crystal; system; theory; lowest Mo–Cl bond order (Wiberg); Mo–Cl Wiberg bond index (highest value); Mo–OH2 Wiberg bond index
[MoCl4(H2O)2]⁻(aq); six-coordinate octahedral, total spin 3/2; ωB97M-V/SMD//B3LYP-D4 with no outer waters; 0.53; 0.61; 0.27